Relaxed structures from a DFT study of H2O adsorbed on Rh(111) precovered with 1.9 (Cp) per nm²

They can include metastable forms and reference structures, such as a clean host or a free molecule. Learned potentials proposed many of the starting structures, and made any amorphous part.

A slab (C15H17ORh100), relaxed in rev-vdW-DF2 with the first 50 atoms held:
133
Lattice="13.4753 0 0 -6.7377 11.67 0 0 0 22.5" pbc="T T F"
Rh 0 1.556 6
Rh 2.695 1.556 6
Rh 5.39 1.556 6
Rh 8.085 1.556 6
Rh 10.78 1.556 6
Rh -1.347 3.89 6
Rh 1.348 3.89 6
Rh 4.043 3.89 6
Rh 6.738 3.89 6
Rh 9.433 3.89 6
Rh -2.695 6.224 6
Rh 0 6.224 6
Rh 2.695 6.224 6
Rh 5.39 6.224 6
Rh 8.085 6.224 6
Rh -4.043 8.558 6
Rh -1.347 8.558 6
Rh 1.348 8.558 6
Rh 4.043 8.558 6
Rh 6.738 8.558 6
Rh -5.39 10.892 6
Rh -2.695 10.892 6
Rh 0 10.892 6
Rh 2.695 10.892 6
Rh 5.39 10.892 6
Rh 1.348 0.778 8.2
Rh 4.043 0.778 8.2
Rh 6.738 0.778 8.2
Rh 9.433 0.778 8.2
Rh 12.128 0.778 8.2
Rh 0 3.112 8.2
Rh 2.695 3.112 8.2
Rh 5.39 3.112 8.2
Rh 8.085 3.112 8.2
Rh 10.78 3.112 8.2
Rh -1.347 5.446 8.2
Rh 1.348 5.446 8.2
Rh 4.043 5.446 8.2
Rh 6.738 5.446 8.2
Rh 9.433 5.446 8.2
Rh -2.695 7.78 8.2
Rh 0 7.78 8.2
Rh 2.695 7.78 8.2
Rh 5.39 7.78 8.2
Rh 8.085 7.78 8.2
Rh -4.043 10.114 8.2
Rh -1.347 10.114 8.2
Rh 1.348 10.114 8.2
Rh 4.043 10.114 8.2
Rh 6.738 10.114 8.2
Rh 0.008 0.001 10.355
Rh 2.712 0.004 10.376
Rh 8.078 0.005 10.371
Rh 10.777 0.017 10.369
Rh 1.346 2.347 10.376
Rh 4.044 2.346 10.373
Rh 6.743 2.329 10.363
Rh 9.433 2.335 10.372
Rh 12.115 2.332 10.369
Rh 0.004 4.655 10.379
Rh 2.697 4.667 10.373
Rh 5.385 4.656 10.38
Rh 8.1 4.664 10.374
Rh 10.77 4.669 10.379
Rh -4.038 7.009 10.361
Rh -1.342 7.009 10.381
Rh 1.353 6.994 10.36
Rh 4.037 6.994 10.366
Rh 6.735 7.002 10.37
Rh -5.381 9.331 10.374
Rh -2.692 9.335 10.37
Rh -0.012 9.329 10.378
Rh 2.69 9.342 10.35
Rh 5.394 9.334 10.367
Rh -1.358 11.666 10.374
Rh -0.008 1.539 12.516
Rh 2.692 1.541 12.505
Rh 5.4 1.563 12.513
Rh -1.334 3.894 12.506
Rh 6.728 3.9 12.51
Rh -2.699 6.212 12.51
Rh -0.009 6.232 12.508
Rh 5.411 6.24 12.51
Rh 8.087 6.229 12.518
Rh 1.367 8.554 12.516
Rh 4.034 8.562 12.523
Rh -5.415 10.915 12.507
Rh 0.021 10.903 12.51
Rh 2.699 10.857 12.511
Rh 5.397 10.894 12.517
Rh 8.07 1.544 12.605
Rh 2.7 6.244 12.608
Rh -4.048 8.551 12.591
Rh 6.738 8.555 12.565
Rh 10.786 1.537 12.698
Rh 1.331 3.885 12.702
Rh 4.06 3.892 12.702
Rh 9.426 3.906 12.706
Rh -1.333 8.547 12.698
Rh -2.699 10.908 12.697
C 8.563 1.827 14.64
C 2.697 5.664 14.645
C -3.567 8.824 14.636
C 9.924 1.25 14.7
C 10.886 2.316 14.734
C 8.742 3.294 14.702
C 1.95 3.41 14.73
C 3.428 3.405 14.732
C 10.147 3.596 14.735
C 1.514 4.779 14.702
C 3.874 4.771 14.705
C -2.205 8.254 14.7
C -1.245 9.323 14.732
C -3.394 10.29 14.696
C -1.991 10.6 14.73
H 5.66 8.275 14.917
H 6.308 9.675 14.86
O 6.533 8.723 14.965
H 10.113 0.24 15.069
H 11.896 2.225 15.137
H 1.367 2.58 15.133
H 4.008 2.574 15.135
H 7.963 3.962 15.075
H 10.572 4.514 15.144
H 0.547 5.124 15.073
H 4.843 5.106 15.08
H -2.011 7.247 15.072
H -0.235 9.238 15.134
H -4.178 10.954 15.065
H -1.568 11.519 15.139
H 7.745 1.352 15.194
H 2.697 6.611 15.196
H -4.399 8.347 15.164

A slab (C15H17ORh100), relaxed in rev-vdW-DF2 with the first 50 atoms held:
133
Lattice="13.4753 0 0 -6.7377 11.67 0 0 0 22.5" pbc="T T F"
Rh 0 1.556 6
Rh 2.695 1.556 6
Rh 5.39 1.556 6
Rh 8.085 1.556 6
Rh 10.78 1.556 6
Rh -1.347 3.89 6
Rh 1.348 3.89 6
Rh 4.043 3.89 6
Rh 6.738 3.89 6
Rh 9.433 3.89 6
Rh -2.695 6.224 6
Rh 0 6.224 6
Rh 2.695 6.224 6
Rh 5.39 6.224 6
Rh 8.085 6.224 6
Rh -4.043 8.558 6
Rh -1.347 8.558 6
Rh 1.348 8.558 6
Rh 4.043 8.558 6
Rh 6.738 8.558 6
Rh -5.39 10.892 6
Rh -2.695 10.892 6
Rh 0 10.892 6
Rh 2.695 10.892 6
Rh 5.39 10.892 6
Rh 1.348 0.778 8.2
Rh 4.043 0.778 8.2
Rh 6.738 0.778 8.2
Rh 9.433 0.778 8.2
Rh 12.128 0.778 8.2
Rh 0 3.112 8.2
Rh 2.695 3.112 8.2
Rh 5.39 3.112 8.2
Rh 8.085 3.112 8.2
Rh 10.78 3.112 8.2
Rh -1.347 5.446 8.2
Rh 1.348 5.446 8.2
Rh 4.043 5.446 8.2
Rh 6.738 5.446 8.2
Rh 9.433 5.446 8.2
Rh -2.695 7.78 8.2
Rh 0 7.78 8.2
Rh 2.695 7.78 8.2
Rh 5.39 7.78 8.2
Rh 8.085 7.78 8.2
Rh -4.043 10.114 8.2
Rh -1.347 10.114 8.2
Rh 1.348 10.114 8.2
Rh 4.043 10.114 8.2
Rh 6.738 10.114 8.2
Rh 5.381 0.002 10.381
Rh 10.779 -0.001 10.373
Rh 1.345 2.327 10.355
Rh 4.045 2.347 10.369
Rh 6.742 2.341 10.381
Rh 9.443 2.323 10.363
Rh 12.114 2.324 10.375
Rh -2.698 4.675 10.356
Rh 0.002 4.667 10.354
Rh 2.711 4.66 10.373
Rh 5.394 4.666 10.374
Rh 8.075 4.659 10.379
Rh -1.346 7.019 10.372
Rh 1.356 7.002 10.357
Rh 4.053 7.004 10.367
Rh 6.733 6.999 10.367
Rh 9.426 7.008 10.369
Rh -5.384 9.332 10.365
Rh -2.695 9.337 10.373
Rh -0.013 9.333 10.368
Rh 2.692 9.349 10.38
Rh 5.391 9.342 10.367
Rh -4.027 11.665 10.376
Rh 1.351 11.66 10.376
Rh 6.736 11.662 10.372
Rh 5.386 1.546 12.506
Rh 0.022 1.58 12.512
Rh 2.679 1.566 12.519
Rh 8.078 1.566 12.502
Rh -1.341 3.905 12.525
Rh 1.335 3.887 12.523
Rh 9.447 3.895 12.511
Rh -2.689 6.197 12.512
Rh 0.007 6.214 12.523
Rh 2.667 6.232 12.51
Rh 8.104 6.234 12.515
Rh 1.343 8.538 12.517
Rh 4.039 8.534 12.512
Rh 6.737 8.56 12.521
Rh -5.408 10.905 12.512
Rh 0.011 10.895 12.503
Rh 5.391 6.244 12.608
Rh -4.06 8.547 12.606
Rh 5.404 10.885 12.6
Rh 10.793 1.574 12.696
Rh 4.024 3.891 12.699
Rh 6.756 3.891 12.699
Rh -1.342 8.541 12.696
Rh -2.704 10.909 12.702
Rh 2.685 10.876 12.701
C 5.401 5.669 14.644
C -3.566 8.832 14.643
C 4.905 11.171 14.637
C 11.465 0.968 14.698
C 10.061 1.275 14.735
C 4.653 3.417 14.732
C 6.131 3.413 14.733
C 4.217 4.786 14.702
C 6.579 4.778 14.708
H 10.099 4.968 14.728
C -2.207 8.257 14.705
C -1.245 9.324 14.733
C -3.391 10.299 14.701
C -1.985 10.603 14.732
C 3.544 10.596 14.699
C 2.583 11.666 14.733
H 12.248 1.633 15.066
H 9.644 2.2 15.137
H 4.063 2.593 15.136
H 6.713 2.585 15.141
H 3.249 5.129 15.071
H 7.546 5.104 15.097
H -2.025 7.25 15.084
H -0.235 9.231 15.136
H 3.353 9.589 15.074
H -4.171 10.966 15.072
H -1.561 11.522 15.141
H 1.574 11.578 15.139
H 5.404 6.619 15.191
H -4.384 8.351 15.191
H 5.724 10.695 15.189
O 10.066 4.88 15.713
H -2.524 4.541 15.933

A slab (C15H17ORh100), relaxed in rev-vdW-DF2 with the first 50 atoms held:
133
Lattice="13.4753 0 0 -6.7377 11.67 0 0 0 22.5" pbc="T T F"
Rh 0 1.556 6
Rh 2.695 1.556 6
Rh 5.39 1.556 6
Rh 8.085 1.556 6
Rh 10.78 1.556 6
Rh -1.347 3.89 6
Rh 1.348 3.89 6
Rh 4.043 3.89 6
Rh 6.738 3.89 6
Rh 9.433 3.89 6
Rh -2.695 6.224 6
Rh 0 6.224 6
Rh 2.695 6.224 6
Rh 5.39 6.224 6
Rh 8.085 6.224 6
Rh -4.043 8.558 6
Rh -1.347 8.558 6
Rh 1.348 8.558 6
Rh 4.043 8.558 6
Rh 6.738 8.558 6
Rh -5.39 10.892 6
Rh -2.695 10.892 6
Rh 0 10.892 6
Rh 2.695 10.892 6
Rh 5.39 10.892 6
Rh 1.348 0.778 8.2
Rh 4.043 0.778 8.2
Rh 6.738 0.778 8.2
Rh 9.433 0.778 8.2
Rh 12.128 0.778 8.2
Rh 0 3.112 8.2
Rh 2.695 3.112 8.2
Rh 5.39 3.112 8.2
Rh 8.085 3.112 8.2
Rh 10.78 3.112 8.2
Rh -1.347 5.446 8.2
Rh 1.348 5.446 8.2
Rh 4.043 5.446 8.2
Rh 6.738 5.446 8.2
Rh 9.433 5.446 8.2
Rh -2.695 7.78 8.2
Rh 0 7.78 8.2
Rh 2.695 7.78 8.2
Rh 5.39 7.78 8.2
Rh 8.085 7.78 8.2
Rh -4.043 10.114 8.2
Rh -1.347 10.114 8.2
Rh 1.348 10.114 8.2
Rh 4.043 10.114 8.2
Rh 6.738 10.114 8.2
Rh 5.381 0.003 10.38
Rh 10.778 -0.001 10.373
Rh 1.344 2.326 10.356
Rh 4.045 2.347 10.37
Rh 6.742 2.341 10.381
Rh 9.443 2.325 10.367
Rh 12.114 2.324 10.375
Rh -2.698 4.674 10.354
Rh 0.001 4.667 10.355
Rh 2.711 4.658 10.37
Rh 5.393 4.666 10.373
Rh 8.075 4.658 10.38
Rh -1.348 7.018 10.374
Rh 1.356 7.002 10.357
Rh 4.053 7.004 10.367
Rh 6.733 6.999 10.367
Rh 9.426 7.008 10.369
Rh -5.384 9.332 10.365
Rh -2.695 9.337 10.373
Rh -0.015 9.334 10.364
Rh 2.692 9.349 10.379
Rh 5.39 9.342 10.367
Rh -4.027 11.665 10.377
Rh 1.352 11.66 10.377
Rh 6.735 11.661 10.372
Rh 5.385 1.546 12.506
Rh 0.022 1.579 12.512
Rh 2.679 1.565 12.52
Rh 8.077 1.565 12.502
Rh -1.343 3.905 12.526
Rh 1.335 3.887 12.523
Rh 9.45 3.898 12.515
Rh -2.69 6.193 12.513
Rh 0.006 6.212 12.523
Rh 2.668 6.229 12.509
Rh 8.105 6.235 12.514
Rh 1.341 8.542 12.512
Rh 4.039 8.534 12.512
Rh 6.738 8.56 12.521
Rh -5.407 10.904 12.512
Rh 0.011 10.894 12.503
Rh 5.389 6.245 12.607
Rh -4.06 8.548 12.607
Rh 5.404 10.884 12.6
Rh 10.791 1.571 12.698
Rh 4.023 3.891 12.7
Rh 6.754 3.891 12.697
Rh -1.341 8.539 12.693
Rh -2.702 10.909 12.703
Rh 2.685 10.875 12.702
C 5.395 5.673 14.644
C -3.557 8.839 14.642
C 4.91 11.162 14.639
C 11.47 0.959 14.699
C 10.065 1.261 14.733
C 4.654 3.42 14.734
C 6.132 3.417 14.731
C 4.214 4.788 14.706
C 6.575 4.785 14.7
H 1.938 7.443 14.733
C -2.198 8.258 14.7
C -1.23 9.32 14.733
C -3.374 10.305 14.703
C -1.967 10.601 14.732
C 3.551 10.583 14.705
C 2.59 11.651 14.735
H 12.249 1.628 15.068
H 9.644 2.183 15.138
H 4.067 2.594 15.139
H 6.714 2.588 15.137
H 3.254 5.137 15.086
H 7.545 5.123 15.071
H -2.012 7.247 15.067
H -0.219 9.218 15.134
H 3.355 9.582 15.094
H -4.15 10.974 15.079
H -1.538 11.519 15.139
H 1.582 11.558 15.146
H 5.392 6.622 15.191
H -4.379 8.366 15.191
H 5.733 10.688 15.187
O 1.887 7.514 15.719
H 1.159 6.91 15.945
